Calculated properties

r2SCAN predicts that a Si dangling bond (backed by three N) with the Si replaced by As, near the interface of Si3N4 on the polar faces of GaN (interface 2 between GaN (N face, (000-1)) and amorphous Si3N4, 5.1 Å into the Si3N4) (remark: one site in one model; one charge is only metastable; the same calculation in HSE06 missed its lab check) has a transition level above valence band of GaN (-1/-2) of 2.74 eV.
HSE06 predicts that an O interstitial near the Al2O3/GaN(0001) interface (3.2 Å into the GaN from interface 1, the Ga face, (0001), of GaN against Al2O3, bonded to 4 Ga at charge +2, bonded to 2 Ga + 1 N at charge 0) (remark: one site in one model; includes a wider rearrangement of the stack; the defect moves or rebonds away from this site; this method missed its lab check) has a transition level above valence band of GaN (+2/0) of 1.19 eV, a transition level below conduction band of GaN (+2/0) of 2.02 eV, a transition level above valence band of amorphous Al2O3 (+2/0) of 1.58 eV and a transition level below conduction band of amorphous Al2O3 (+2/0) of 3.85 eV.
r2SCAN gives an H interstitial near the Al2SiO5/GaN(0001) interface (N-face (000-1) GaN/Al2SiO5 interface 2, 0.3 Å on the GaN side, bonded to 1 N in charge state +1, to 1 Si in charge state -1) (remark: one site in one model; one charge is only metastable; the H stays a proton, with its electrons on the stack's own atoms; the same calculation in HSE06 missed its lab check) a transition level above valence band of GaN (+1/0) of 3.13 eV.
HSE06 predicts that interstitial O near the SiO2/GaN interfaces on both polar faces (5.1 Å into the GaN from interface 2, the N face, (000-1), of GaN against SiO2, bonded to 4 Ga at charge +2, bonded to 3 Ga at charge -2) (remark: one site in one model; includes a wider rearrangement of the stack; the defect moves or rebonds away from this site; this method missed its lab check) has a transition level above valence band of GaN (+2/+1) of 1.57 eV, a transition level below conduction band of GaN (+2/+1) of 1.64 eV, a transition level above valence band of amorphous SiO2 (+2/+1) of 2.65 eV, a transition level below conduction band of amorphous SiO2 (+2/+1) of 4.82 eV, a transition level above valence band of GaN (+1/0) of 1.57 eV and a transition level below conduction band of GaN (+1/0) of 1.64 eV.